Calculations on Al2Si2S3O3 (space group P1) with SevenNet-l3i5 (machine-learned potential) yield a ΔE_f of -1.62 eV/atom.

Calculations on a neutral vacancy on the Al sublattice (site 5 of 7) in Al7P2As5 (space group Cm) (pure-element reservoirs, 42-atom supercell) with optPBE-vdW (remark: doubtful: it includes the strain energy of another functional's geometry) yield a defect formation enthalpy ΔH_f of 4.41 eV.

Calculations on the (100) surface of AgCu2Al (space group Pmmn) (8.6 Å film) with DFT (r2SCAN) yield an average nearest-neighbor distance of 2.588 Å, a film thickness (nucleus to nucleus) of 6.644 Å and a shortest interatomic distance of 2.540 Å.

With DFT (r2SCAN), we obtain for AgInZrTe3 (space group P21/m) (remark: without LO-TO splitting) a highest optical phonon frequency at Γ of 198 cm-1.